DFT results

(10-10)-oriented hexagonal Al<sub>2</sub>CGa surface in P6<sub>3</sub>/mmc, 7.9 Å film
functional: GGA-PBEsol
surface energy: 1.52 J/m²

(010)-oriented monoclinic ordered Mg<sub>0.25</sub>Cd<sub>0.75</sub>Te surface in Cm, 4.6 Å film
functional: PET-MAD-S 1.6 (machine-learned potential)
surface energy: 0.25 J/m²

(10-10)-oriented rhombohedral BaBiO<sub>3</sub> surface in R-3, 5.3 Å film
functional: GGA-PBEsol
surface energy: 0.82 J/m²

NaLiZnO2 in C2/m, (100) surface, 5.3 Å film
functional: MACE-MPA-0+D3(BJ) (machine-learned potential)
surface energy: 0.84 J/m²

(11-20)-oriented rhombohedral IrKS<sub>2</sub> surface in R3m, 16.6 Å film
functional: r2SCAN+SOC
remark: doubtful: it includes the strain energy of another functional's geometry
surface energy: 0.92 J/m²

MgCdSSe in P4/mmm, (110) surface, 10.9 Å film
functional: GGA-PBEsol
surface energy: 0.30 J/m²

MnPd2Sn in Fm-3m, (110) surface, 4.5 Å film
functional: r2SCAN+rVV10
surface energy: 1.33 J/m²

(11-20)-oriented rhombohedral Au<sub>4</sub>In<sub>2</sub>Sb surface in R-3m, 3.6 Å film
functional: HSE
remark: doubtful: it includes the strain energy of another functional's geometry
surface energy: 0.48 J/m²

(101)-oriented tetragonal AgCu<sub>5</sub>Pt<sub>4</sub> surface in P4/mmm, 10.8 Å film
functional: EAM (force field)
surface energy: 2.22 J/m²

(11-20)-oriented rhombohedral AuLaO surface in R-3m, 10.1 Å film
functional: HSE
surface energy: 0.63 J/m²

(111)-oriented cubic Ge<sub>3</sub>Pu surface in Pm-3m, 9.7 Å film
functional: PBEsol+D3(BJ)
remark: not the ground state; doubtful: it includes the strain energy of another functional's geometry
surface energy: 1.75 J/m²

(100)-oriented monoclinic ordered GaAs<sub>0.5</sub>Sb<sub>0.5</sub> surface in P2<sub>1</sub>, 3.8 Å film
functional: GGA-PBEsol
surface energy: 0.46 J/m²